Computed values

1. GeSiO4 [Cm], -3% biaxial strain in the (100) plane, other dimensions held: GGA-PBE mean electron mass 0.64 m_e
2. CoNiCuGa [F-43m, #216]: MACE-MPA-0 (machine-learned potential) energy of formation -0.06 eV/atom
3. D022 VAl<sub>3</sub>: GGA-PBE density of states within about 0.2 eV of the Fermi level 0.197 states/eV per atom, mean Fermi velocity 2.147 10⁵ m/s
4. GeHf<sub>2</sub>N<sub>4</sub> [Pm, #6]: HSE06@PBE calculated band gap 2.41 eV
5. ZnHfO3 [R3c]: GGA-PBEsol volume 11.4 Å³/atom
6. CoNiSi<sub>2</sub> [Pmm2, #25], -1.5% axial strain in the [001] direction: GGA-PBEsol lattice constant a 2.879 Å, lattice constant b 3.305 Å, lattice constant c 4.635 Å, density 6.543 g/cm³, mean distance to the nearest neighbour 2.311 Å, shortest distance from Co to its first shell of neighbours 2.306 Å
7. MnCu<sub>3</sub> [P4/mmm, #123]: PET-OMat-S (machine-learned potential) (remark: not the ground state) lowest optical phonon at the zone centre (negative if imaginary) 130.2 cm⁻¹
8. MnTe [Fm-3m, #225]: GGA-PBEsol net moment 2.12 μB/atom
9. anatase HfO2 [I41/amd], at 9 GPa: DFT-LDA (remark: doubtful) hole mass (harmonic mean over directions) 0.992 m_e
10. 8H-ZnS [P63mc]: r2SCAN meta-GGA calculated band gap 2.74 eV; vs lab value: band gap 3.83 eV (8H)
11. Ag<sub>6</sub>BiSbSe<sub>6</sub> [R3, #146]: TPSS mean electron mass 0.38 m_e
12. ZrTi<sub>5</sub>N<sub>6</sub> [C2/m, #12], +1.2% axial strain in the [010] direction: PET-OMAD-S (machine-learned potential) volume 9.8 Å³/atom